Calculated properties

crystal, symmetry, system, lab value, functional, remark, result
Cu3TeF8, C222, -, -, DFT (PBEsol), -, DOS near EF (about ±0.4 eV) 0.531 states/eV per atom; spin polarization P close to the Fermi level -61.11 %; maximum site-projected spin moment 0.305 Bohr magnetons
MgHg3STe3, "Pmm2, orthorhombic", -, -, DFT (PBEsol), "doubtful: differences from other cells or methods may come from unequal k-meshes, smearings or other settings", bulk modulus 43 GPa
Mn4N, "Pm-3m, cubic", -1.5% biaxial strain in the (110) plane, unstrained Mn4N (Pm-3m): saturation moment per atom = 0.2 μB (0 K), MS1, doubtful, magnetic moment 0.34 Bohr magnetons per atom
δ-TaN, "Fm-3m, cubic", at 7.5 GPa, "TaN (NaCl type, Fm-3m) at ambient pressure: band gap = 0 eV (a metal, no gap)", DFT (PBEsol), -, theoretical band gap 0.00 eV
Y3In3ZrTe8, "R-3m, rhombohedral", -, -, PET-OMAD-S (machine-learned potential), -, formation enthalpy -0.94 eV atom⁻¹
Pt2RhAl3, "P4/mmm, tetragonal", -, -, r2SCAN meta-GGA, -, formation enthalpy -1.05 eV atom⁻¹
Fe3C2, "Cmcm, orthorhombic", -, -, HISS, doubtful: the cell isn't fully relaxed, DOS near EF (about ±0.2 eV) 0.190 states/eV per atom; spin polarization P close to the Fermi level 56.85 %; maximum site-projected spin moment 2.784 Bohr magnetons
Au2Ag6As, "Immm, orthorhombic", -, -, PET-OMAD-S (machine-learned potential), -, mean atomic volume 16.9 Å³/atom
Mg2Zn2SeTe3, "P3m1, trigonal", -, -, r2SCAN meta-GGA, -, formation enthalpy -0.88 eV atom⁻¹
NbNi2Si3, "R3m, rhombohedral", -, -, PET-OMat-S (machine-learned potential), -, bulk modulus 157 GPa
Zn2PtO4, "Cmmm, orthorhombic", -, -, DFT (PBEsol), -, mean atomic volume 11.4 Å³/atom
W4Ir2PtAg, "Pmm2, orthorhombic", "+1% biaxial strain in the (001) plane, other dimensions held", -, PET-MAD-S 1.6 (machine-learned potential), -, E_strain 5.939 meV atom⁻¹; half-trace of the in-plane stress tensor (compression negative) 6.076 GPa
BaAgCuBi2, "P4/nmm, tetragonal", -, -, AM05, -, mean atomic volume 26.4 Å³/atom
CrCo2, "Cmcm, orthorhombic", +2% biaxial strain in the (001) plane, -, optB86b-vdW, -, DOS near EF (about ±0.2 eV) 1.176 states/eV per atom
Sc2Bi2TeSe, "P4mm, tetragonal", "+2% biaxial strain in the (100) plane, other dimensions held", -, DFT (PBEsol), doubtful: the cell's symmetry or starting geometry may have kept it from a lower structure, DOS near EF (about ±0.2 eV) 0.165 states/eV per atom; E_strain 8.848 meV atom⁻¹; half-trace of the in-plane stress tensor (compression negative) 2.615 GPa
Mg3Zn3S2Se4, "P3m1, trigonal", -, -, SCAN0, -, theoretical band gap 3.91 eV